PET-OMat-S (machine-learned potential) predicts that the (0 1 0) HfIn surface (Pnma, orthorhombic) (6.1 Å thin film) has a surface energy of 1.13 J/m².